DFT results

* N on O's site in amorphous In-Ga oxide (In:Ga = 2:1), at an O site originally bonded to Ga at 1.83 Å, In at 2.11 Å, In at 2.19 Å, Fermi level at the conduction band minimum, against ½N2 and ½O2: DD-PBE0 (remark: a learned potential made the glass; not checked against measurements, and a related check on crystals missed; one site in one model) formation energy (charge +1) 5.90 eV, formation energy (charge -1) 3.95 eV
* molybdenum (111) surface with adsorbed SiF, cell cross-section 1.2 nm^2: optB88-vdW//rev-vdW-DF2 mean formation energy per adsorbate (0.8 per nm², against HF(g), SiH4(g) and H2(g)) -2.78 eV, mean formation energy per adsorbate (2.5 per nm², against HF(g), SiH4(g) and H2(g)) -2.79 eV, mean formation energy per adsorbate (5.8 per nm², against HF(g), SiH4(g) and H2(g)) -2.80 eV, mean formation energy per adsorbate (8.3 per nm², against HF(g), SiH4(g) and H2(g)) -2.68 eV, mean formation energy per adsorbate (10.0 per nm², against HF(g), SiH4(g) and H2(g)) -2.53 eV, mean formation energy per adsorbate (11.6 per nm², against HF(g), SiH4(g) and H2(g)) -2.37 eV
* CsCl-type TiRe, orientation-averaged, single crystal, diffuse surface scattering (p = 0): RPBE + a Boltzmann size-effect model (remark: not checked against measurements; its bulk resistivity comes from a calculation that missed its lab check) square-wire resistivity at 295 K (5 nm wide) 19.4 μΩ cm, square-wire resistivity at 295 K (10 nm wide) 13.0 μΩ cm, square-wire resistivity at 295 K (20 nm wide) 9.72 μΩ cm, square-wire resistivity at 295 K (50 nm wide) 7.81 μΩ cm
* gaseous GeF3(NH2), name: aminotrifluorogermane: r2SCAN-D4//ωB97X-D3(BJ) (remark: not checked against measurements) vertical ionization energy 11.45 eV, adiabatic ionization energy 10.56 eV, adiabatic electron affinity 0.87 eV, anion vertical detachment energy 3.11 eV
* Ce-substituted Hf0.5Zr0.5O2 with the tetragonal P42/nmc structure and an Ce cation fraction of 3.12%, zero external stress, random alloy modelled by one Zr16Hf15CeO64 SQS: HSE06 hybrid DFT (remark: not checked against measurements) mean optical permittivity 4.64
* gaseous PtI, name: platinum monoiodide: binary-encounter-Bethe (BEB) theory on Hartree-Fock orbitals with an ωB97M-V threshold (remark: not checked against measurements; its ionization threshold is unsure; Hartree-Fock's electronic state may differ from DFT's) peak total electron-impact ionization cross section 12.2 Å², electron energy at the peak of the ionization cross section 59 eV
* Si on C's site near the interface of SiO2 on the polar faces of 4H-SiC, 1.1 Å into the 4H-SiC from interface 1, the Si face, (0001), of 4H-SiC against SiO2, at a site bonded to 4 Si: HSE06 hybrid DFT (remark: one site in one model; this method missed its lab check) vertical level above valence band of 4H-SiC (charge +1 to 0) 0.73 eV, relaxation energy after the vertical transition (charge +1 to 0) 0.57 eV, vertical level above valence band of 4H-SiC (charge 0 to +1) -0.16 eV, relaxation energy after the vertical transition (charge 0 to +1) 0.32 eV, mass-weighted displacement ΔQ between the charge states (+1/0) 1.9 amu^½ Å
* amorphous oxide with a metal composition of In:Ga:Zn = 2:1:2, In atom (with a share of the trapped electrons; neighbours O at 2.17, 2.17, 2.37, 2.47 and 2.56 Å; nearest metal In at 2.79 Å; 3.9 Å from the defect) at an O vacancy holding one H (charge -1; as H on metal; the missing O was bonded to 1 In, 1 Ga and 1 Zn; nearest metals Ga at 1.9 Å, Zn at 1.9 Å, In at 2.2 Å, In at 3.5 Å and Ga at 3.5 Å): r2SCAN meta-GGA (remark: such values missed their lab check, which had only other elements; a learned potential made the glass; it may ionize in a larger cell; metals trap two of the electrons, and in HSE06 such forms are almost never as stable as charge +1) quadrupole coupling C_Q of ¹¹⁵In -339 MHz, field-gradient asymmetry η 0.61